{"formula": "a-HfO₂ (6.7 OH/nm²)", "case": "reaction O-H* + MoO2Cl2 → O-MoO2Cl* + HCl at a full inhibitor layer of acetylacetone (enol) (bound by Hacac + OH* → C5H7O2* + H2O; 3.3 per nm²), less one molecule per cell,, surface cell area 1.19 nm², p = 10 Pa", "xc": "transition-state theory on optB88-vdW//r2SCAN+rVV10", "remark": "not checked against measurements; from a constrained structure, not a true saddle; one patch of a glass that a learned potential made; the products lie above the transition state; with estimated vibrations", "log10(r_net / s⁻¹) per site at 250 °C, competing reactions neglected": 4.2, "log10(r_net / s⁻¹) per site at 400 °C, competing reactions neglected": 4.0, "log10(r_net / s⁻¹) per site at 550 °C, competing reactions neglected": 3.8}
{"formula": "Cu(111) (clean surface)", "case": "reaction Ru(tmm)(CO)3 → Ru(tmm)(CO)2* + CO* (Ru(tmm)(CO)3 = tricarbonyl(trimethylenemethane)ruthenium) at a full inhibitor layer of acetylacetone (enol) (bound by Hacac → C5H7O2* + ½ H2; 2.7 per nm²), surface cell area 1.48 nm², p = 10 Pa", "xc": "transition-state theory on r2SCAN+rVV10", "remark": "not checked against measurements; from a constrained structure, not a true saddle; the inhibitors move aside, over an unknown barrier; the product can fall back, so it assumes a further step that takes 1 s; the top may be a constrained point on the way into the layer; with estimated vibrations", "log10(r_net / s⁻¹) per site at 150 °C, competing reactions neglected": -6.4, "log10(r_net / s⁻¹) per site at 250 °C, competing reactions neglected": -5.5, "log10(r_net / s⁻¹) per site at 350 °C, competing reactions neglected": -5.9}
{"formula": "a-Al₂O₃ (7.2 OH/nm²)", "case": "reaction [C2H3O2]* + Mo(MeCp)(CO)2(NO) → [C2H3O2]Mo(MeCp)(CO)(NO)* + CO (Mo(MeCp)(CO)2(NO) = dicarbonyl(methylcyclopentadienyl)(nitrosyl)molybdenum) at a full inhibitor layer of acetic acid (bound by AcOH + OH* → C2H3O2* + H2O; 5.4 per nm²), less one molecule per cell,, surface cell area 1.11 nm², p = 10 Pa", "xc": "transition-state theory on r2SCAN+rVV10", "remark": "not checked against measurements; an unconfirmed saddle; one patch of a glass that a learned potential made; the reference layer relaxed to a lower form; the slab has a lower form; with estimated vibrations", "log10(r_net / s⁻¹) per site at 150 °C, competing reactions neglected": -13.5, "log10(r_net / s⁻¹) per site at 250 °C, competing reactions neglected": -11.1, "log10(r_net / s⁻¹) per site at 350 °C, competing reactions neglected": -9.5}
{"formula": "methylated a-SiO₂ representing SiOCH, with surface densities of 2.8 nm⁻² for Si-CH₃ and 1.4 nm⁻² for OH", "case": "reaction O-H* + Ru(PhEt)(Et-chd) → O-Ru(PhEt)(Et-chd·H)* (Ru(PhEt)(Et-chd) = (1-ethyl-1,4-cyclohexadiene)(ethylbenzene)ruthenium) at a full inhibitor layer of bis(dimethylamino)dimethylsilane (bound by SiMe2(NMe2)2 + H* → SiC4H12N* + C2H7N; 0.7 per nm²), surface cell area 1.45 nm², p = 10 Pa", "xc": "transition-state theory on rev-vdW-DF2//r2SCAN+rVV10", "remark": "not checked against measurements; one patch of a glass that a learned potential made; the product can fall back, so it assumes a further step that takes 1 s; the slab may have a lower form; with estimated vibrations", "log10(r_net / s⁻¹) per site at 150 °C, competing reactions neglected": -18.3, "log10(r_net / s⁻¹) per site at 250 °C, competing reactions neglected": -17.8, "log10(r_net / s⁻¹) per site at 350 °C, competing reactions neglected": -17.5}
{"formula": "Ru(0001) (clean surface)", "case": "reaction RuO4 → RuO3* + O* at a full inhibitor layer of methanethiol (bound by MeSH → CH3S* + ½ H2; 6.3 per nm²), less one molecule per cell,, surface cell area 1.57 nm², p = 10 Pa", "xc": "transition-state theory on r2SCAN+rVV10", "remark": "not checked against measurements; from a constrained structure, not a true saddle; the inhibitors move aside, over an unknown barrier; with estimated vibrations", "log10(r_net / s⁻¹) per site at 150 °C, competing reactions neglected": 4.3, "log10(r_net / s⁻¹) per site at 250 °C, competing reactions neglected": 4.3, "log10(r_net / s⁻¹) per site at 350 °C, competing reactions neglected": 4.2}
{"formula": "amorphous Si3N4 with 4.3 NH2 and 4.3 NH per nm²", "case": "reaction N-H* + Ru(EtCp)2 → N-Ru(EtCp)* + EtCpH (Ru(EtCp)2 = bis(ethylcyclopentadienyl)ruthenium) at a full inhibitor layer of CF3COOH (bound by CF3COOH + NH2* → C2O2F3* + NH3; 3.4 per nm²), 1.16 nm² cell, gas at 10 Pa", "xc": "transition-state theory on optB88-vdW//r2SCAN+rVV10", "remark": "not checked against measurements; its edge-sharing tetrahedra may be unusually reactive; one patch of a glass that a learned potential made; the slab has a lower form; with estimated vibrations", "log10(r_net / s⁻¹) per site at 150 °C, competing reactions neglected": -36.2, "log10(r_net / s⁻¹) per site at 250 °C, competing reactions neglected": -29.6, "log10(r_net / s⁻¹) per site at 350 °C, competing reactions neglected": -25.0}
{"formula": "W(110) (clean surface)", "case": "reaction [C2H6N]* + Hf(OtBu)4 → OtBu* + [C2H6N]Hf(OtBu)3 (Hf(OtBu)4 = tetrakis(tert-butoxo)hafnium) at a full inhibitor layer of bis(dimethylamino)dimethylsilane (bound by SiMe2(NMe2)2 → SiC4H12N* + C2H6N*; 1.3 per nm²), surface cell area 1.48 nm², p = 10 Pa", "xc": "transition-state theory on r2SCAN+rVV10", "remark": "not checked against measurements; from a constrained structure, not a true saddle; the final products' energy is unknown; with estimated vibrations", "log10(r_net / s⁻¹) per site at 150 °C, competing reactions neglected": -47.8, "log10(r_net / s⁻¹) per site at 250 °C, competing reactions neglected": -40.1, "log10(r_net / s⁻¹) per site at 350 °C, competing reactions neglected": -34.8}
{"formula": "OH-terminated a-MoO₃ (4.1 OH/nm²) as a model for molybdenum native oxide", "case": "reaction O-H* + MoF6 → O-MoF5* + HF, surface cell area 1.46 nm², p = 10 Pa", "xc": "transition-state theory on r2SCAN+rVV10", "remark": "this method missed its lab check on sticking probabilities; a higher saddle may lie on the way; an unconfirmed saddle; an upper limit; from a constrained structure, not a true saddle; one patch of a glass that a learned potential made", "log10(r_net / s⁻¹) per site at 150 °C, competing reactions neglected": -7.8, "log10(r_net / s⁻¹) per site at 250 °C, competing reactions neglected": -6.3, "log10(r_net / s⁻¹) per site at 350 °C, competing reactions neglected": -5.3, "log10(r_net / s⁻¹) per site at 450 °C, competing reactions neglected": -4.5}